DFT results

compound, space group, theory, splitting between the top two valence bands at the VBM [eV], minimum VB1–VB2 splitting over states near the VBM [eV]
Y₃Bi₄O₈Cl₅, "P4mm, tetragonal", r2SCAN+rVV10, 1.14, 0.99